Calculated properties

We ran r2SCAN, from the Fermi surface on Nb3Mo (space group Fm-3m) and found that its mean plasma frequency is 8.55 eV.